First-principles data

r2SCAN+rVV10 run on S diffusion along the coincidence interface of Ir(111) with two sheets of graphene, 13 surface cells on 16 of graphene, rotated 13.9°, with graphene strained by -0.5% and -0.5% (remark: the same calculation in r2SCAN missed its lab check; an idealized interface) finished: Em of the S interstitial/interstitialcy along [-101] = 0.90 eV, Em of the S interstitial/interstitialcy along [1-21] = 0.90 eV